DFT results

Formula; Symmetry; Method; Modulus of rigidity [GPa]; Elastic modulus (E) [GPa]
Mg3Se2Te; P-3m1, no. 164; DFT-r2SCAN; 41; 100
PdBi3; C2/c; DFT-r2SCAN; 13; 38
As3BiCa4Sr12Te10; R3m, no. 160; r²SCAN+rVV10; 22; 56
AgMo6Te6; C2/m, no. 12; r²SCAN+D4; 17; 43
In3Pd; Cmcm, no. 63; DFT-r2SCAN; 25; 67
AlMnTi; Cmcm, no. 63; DFT-r2SCAN; 78; 180
Hf2MgN4Ti; P-3m1, no. 164; DFT-r2SCAN; 189; 454
half-Heusler BiMgNi; -; DFT-r2SCAN; 39; 101
TlBO3; R-3c; r²SCAN+rVV10; 46; 126
BHf2N; Cmcm, no. 63; DFT-r2SCAN; 148; 365
GaGeV; Fdd2, no. 43; r²SCAN+rVV10; 96; 224
As3Cs5O10; P41212, no. 92; DFT-r2SCAN; 14; 35
Ta4Ru2Rh7Pt7; P4/mmm; DFT-r2SCAN; 142; 365
KRh2Sb2; Pnma, no. 62; r²SCAN+rVV10; 24; 65
GaSe4Si3Ti4; P-42m, no. 111; DFT-r2SCAN; 75; 183
PtIn; P63/mmc; DFT-r2SCAN; 33; 92
Hf3Li2N4; P63/mmc, no. 194; DFT-r2SCAN; 155; 366
CdHgLi4S8Sn2; P1, no. 1; r²SCAN+rVV10; 12; 31
Er3S6Sm; P21/m, no. 11; DFT-r2SCAN; 38; 99
Hf5TiC6; P-3m1; DFT-r2SCAN; 191; 455
Ba2N5Sb2Zr10; I-4m2, no. 119; DFT-r2SCAN; 45; 113
Ba4S9Ta2; P2/c, no. 13; DFT-r2SCAN; 20; 52
ZrMnFe; Imma; DFT-r2SCAN; 64; 151
Er5Pd2Au; P4/ncc; DFT-r2SCAN; 16; 44
Pt4Zn3Al; P4/mmm; DFT-r2SCAN; 76; 202
Cu5Sn4; C2/m, no. 12; DFT-r2SCAN; 41; 107
O3Sn2; Iba2, no. 45; r²SCAN+rVV10; 36; 84
Mo32O47; C2, no. 5; r²SCAN+U; 59; 161
CrMgO6Sr2; Fm-3m, no. 225; r²SCAN+U; 84; 212
CaNiSi2O6; C2/c; r²SCAN+U; 70; 176
AgB4Mo4Sb; I-42m, no. 121; DFT-PBEsol; 83; 219
As8OsRh15; P-42m, no. 111; DFT-r2SCAN; 78; 208